PBE predicts that Pt2Cd2TlIn in P-4m2 has an E_form of -0.25 eV/atom.